We ran r2SCAN meta-GGA on Mn2Ge3 [P-3m1] and found that its theoretical band-gap energy is 0.00 eV. We ran HSE06 hybrid DFT on orthorhombic Cs2CuP [Cmcm, No. 63] and found that its theoretical min. direct gap is 1.85 eV and its calculated density is 4.46 g/cm3. When tetragonal La2InSn2 [P4/mbm, No. 127] is calculated with r2SCAN meta-GGA, the volume is 30.5 A^3/atom. When tetragonal CaCu2Si2 [I4/mmm, No. 139] (spin polarisation off) is calculated with r2SCAN meta-GGA, the calculated density is 4.62 g/cm3, the cohesive energy Ec is 4.27 eV/atom and the density of states at the Fermi energy is 0.288 per eV per atom.